Computed values

the (101) tetragonal Ba3Ti2O6 surface [No. 139] (film 3.9 angstroms in thickness) was studied in PBEsol, where its surface energy equals 0.89 J/m².
Within HSE06, the (110) orthorhombic Ba2MgBi2 surface [No. 36] (film 19.2 angstroms in thickness) is found to have a surface energy of 0.63 J/m².
Within MACE-MPA-0 (machine-learned potential), the (010) monoclinic In3Ga2P4Sb surface [No. 8] (film 4.1 angstroms in thickness) is found to have a surface energy of 0.46 J/m².
the (001) monoclinic FeCo2 surface [No. 12] (film 15.8 angstroms in thickness) was studied in HSE06 (remark: doubtful: it includes the strain energy of another functional's geometry), where its surface energy equals 2.66 J/m².
the (110) tetragonal SrCa2Au surface [No. 99] (film 10.6 angstroms in thickness) was studied in vdW-DF3-opt2 (remark: doubtful: it includes the strain energy of another functional's geometry), where its surface energy equals 0.57 J/m².
Within vdW-DF3-opt1, the (101) tetragonal InBi surface [No. 129] (film 13.8 angstroms in thickness) (remark: doubtful: it includes the strain energy of another functional's geometry) is found to have a surface energy of 0.46 J/m².
the (11-20) rhombohedral CoPt2Ni surface [No. 166] (film 12.0 angstroms in thickness) was studied in PBEsol, where its surface energy equals 2.41 J/m².
Within EAM (force field), the (0001) surface of Co2Ni2Cu3 [R-3m] (14.3 Å film) is found to have a surface energy of 1.78 J/m².